DFT results

intermediate in the gas-phase formation of MoCl<sub>3</sub>I and AlClI<sub>2</sub> from MoCl<sub>4</sub> and AlI<sub>3</sub> via ligand exchange, on the triplet surface, with both reactant-side and product-side bonds / ωB97X-D3(BJ) / aluminum–chlorine distance for the bond that the reaction forms 2.19 Å / aluminum-chlorine bond order from Mayer analysis for the bond that the reaction forms 0.82
exit-channel complex of the gas-phase ZnCl<sub>2</sub> + AlH<sub>3</sub> → ZnHCl + AlH<sub>2</sub>Cl ligand exchange, S = 0 / ωB97X-D3(BJ) / aluminum–chlorine distance for the bond that the reaction forms 2.10 Å / aluminum-chlorine bond order from Mayer analysis for the bond that the reaction forms 1.16